Calculated properties

formula & symmetry & system & method & remark & ε(0) & observed \\
\hline
NaMgSbCl6 & P312 & - & PBEsol & - & 10.2 & - \\
CaCd$_2$P$_2$ & P$\bar{3}$m1 & - & PBEsol & doubtful & 22.0 & - \\
Na$_3$SbSe$_4$ (sodium selenoantimonate) & I$\bar{4}$3m & constrained to the Na$_3$SbS$_4$ lattice & PBEsol & doubtful & 12.3 & - \\
ZnAl$_4$As$_4$Te & R3m & - & PBEsol & doubtful & 11.8 & - \\
SnSiO$_4$ & Cmmm & - & PBEsol & - & 12.9 & - \\
hexagonal Li3Sb & P63/mmc & +3.6% biaxial strain in the (0001) plane, other dimensions held & PBEsol & - & 13.7 & - \\
rock salt thallium chloride & - & -1% (110) biaxial strain & PBEsol & - & 19.2 & unstrained TlCl (phase not stated): static permittivity 31.9 (at 1 MHz) \\
Rb$_2$PdO$_2$ & Immm & - & PBEsol & - & 9.9 & - \\
InAlO$_3$ & R3c & -2% (10$\bar{1}$0) biaxial strain & PBEsol & - & 13.9 & - \\
LaSeF & P63/mmc & +2% biaxial strain in the (0001) plane & PBEsol & - & 20.7 & - \\
C6H6Al2F2O4 & P-1 & - & r2SCAN+D4 & - & 4.4 & - \\
GaP & R-3m & +3% shear strain between [11-20] and [1-100] & PBEsol & doubtful & 13.9 & unstrained GaP (zinc blende, F-43m): static permittivity 11.11 (300 K) \\
Na$_2$ThSb$_2$ & P$\bar{3}$m1 & - & PBEsol & doubtful & 23.5 & - \\
Cu$_2$Mo$_2$O$_7$ & P$\bar{1}$ & - & PBEsol & doubtful & 21.0 & - \\
TiO$_2$ (titanium dioxide) & Fd$\bar{3}$m & - & PBEsol & - & 7.1 & TiO2 (rutile, P42/mnm): static permittivity 85 (microwave substrate) \\
MgZn2O3 & P3m1 & +1.2% uniaxial strain along [11-20] & PBEsol & doubtful & 8.6 & - \\